First-principles data

- barium ruthenium gallium boride (BaRu₂Ga₂B) (space group P4/mmm, tetragonal): DFT (r2SCAN) shear modulus 72 GPa, Young's modulus 171 GPa